Computed values

We ran LAK + Boltzmann transport with a constant mean free path on PbTa3S6 (P63/mcm) (r2SCAN structure) (remark: the same calculation in r2SCAN missed its lab check; so anisotropic that a polycrystal's value can lie far from the mean) and found that its ordinary weak-field Hall coefficient at 295 K (negative if electron-like) (field along a) is 8.89 ×10⁻¹⁰ m³/C, its ordinary weak-field Hall coefficient at 295 K (negative if electron-like) (field along c) is 16.4 ×10⁻¹⁰ m³/C and its ordinary weak-field Hall coefficient at 295 K (negative if electron-like) (averaged over directions) is 11.4 ×10⁻¹⁰ m³/C.
When the reaction C6H17N2Si* + H2O → SiMe2(NMe2)2 + OH* at a full inhibitor layer of bis(dimethylamino)dimethylsilane (bound by SiMe2(NMe2)2 → SiC6H17N2* + ½ H2; 1.9 per nm²) on bare ruthenium(0001) (1.57 nm² surface unit cell, gas-phase pressure of 10 Pa) is calculated with transition-state theory on rev-vdW-DF2//r2SCAN+rVV10 (remark: r2SCAN+rVV10 missed its lab check on layers' densities and losses; the reference surface relaxed to a lower form), the Arrhenius activation energy of the reaction from the adsorbed state (250 °C) is 0.69 eV, the log10 of the rate constant of the reaction from the adsorbed state in s⁻¹ (250 °C) is 4.9, the log10 of the reverse rate constant in s⁻¹ (250 °C) is 6.8 and the log10 of the reaction probability per collision (250 °C) is -7.7.
When the reaction P=O + H2O → P(OH)-OH of one molecule with one P=O bond in phosphosilicate glass with one P to eight Si (modelled as Si32P4O74) (at one 1.45 Å bond picked as typical, with the attacked P bonded to O at 1.45, O at 1.55, O at 1.55 and O at 1.59 Å, and the double bond's O to 1 P) is calculated with transition-state theory on r2SCAN+rVV10 (remark: not checked against measurements; the glass is a bond-switching model; no tunnelling or back reaction), the log10 of the prefactor in s⁻¹ (including the zero-point term, 25 °C) is 13.4, the log10 of the rate constant in s⁻¹ (once the molecule is beside the bond, 400 °C) is 0.4, the log10 of the rate per bond in s⁻¹ (in equilibrium with the gas at 1 bar, 400 °C) is -2.7, the log10 of the prefactor in s⁻¹ (including the zero-point term, 400 °C) is 12.5, the log10 of the rate constant in s⁻¹ (once the molecule is beside the bond, 900 °C) is 5.2 and the log10 of the rate per bond in s⁻¹ (in equilibrium with the gas at 1 bar, 900 °C) is 0.6.
When pentanenitrile adsorbed on bare Cu(111) (0.88 nm² cell) is calculated with RPBE//r2SCAN+rVV10 (remark: not checked against measurements), the molecular adsorption energy (negative if bound) is 0.24 eV.
We ran binary-encounter-Bethe (BEB) theory on Hartree-Fock orbitals with an ωB97M-V threshold on gaseous InF2I (name: difluoroiodoindium) (remark: not checked against measurements) and found that its total electron-impact ionization cross section at 100 eV is 9.48 Å², its total electron-impact ionization cross section at 200 eV is 8.00 Å², its total electron-impact ionization cross section at 500 eV is 5.03 Å² and its total electron-impact ionization cross section at 1000 eV is 3.16 Å².
When a supported Sb_5 cluster on a single layer of MoS2 (energetically best mounded or standing shape) is calculated with r2SCAN+rVV10, the shortest Sb-Sb distance within the cluster is 2.81 Å, the shortest distance to a surface S atom is 3.42 Å, the net Bader charge on the cluster is 0.21 e, the net Hirshfeld spin moment on the cluster is 0.8 μB and the adhesion energy against the free cluster frozen in this shape (positive if bound) is 0.75 eV.
When the reaction Zr* + 4 F* + Hacac(g) → Zr vacancy + ZrF3(acac)(g) + HF(g) at a top Zr atom (originally bonded to 6 F) on β-phase ZrF4(-111) (1.80 nm² surface cell) is calculated with ωB97M-V//r2SCAN+rVV10 (remark: r2SCAN+rVV10 missed its lab check on which materials etch), the overall reaction energy per atom removed is 2.44 eV.
When an O atom (bonded to 3 In; 2.87 Å from the defect) at an O vacancy (charge 0; the missing O was bonded to 3 In and 1 Ga; nearest metals Ga at 1.4 Å, In at 1.8 Å, In at 2.3 Å, In at 2.9 Å and Ga at 3.7 Å) in amorphous In-Ga-Zn oxide (In:Ga:Zn = 3:2:1) is calculated with HSE06 on r2SCAN geometries (remark: such values missed their lab check; a learned potential made the glass; the structure isn't a minimum in HSE06), the quadrupole coupling C_Q of ¹⁷O is 6.01 MHz.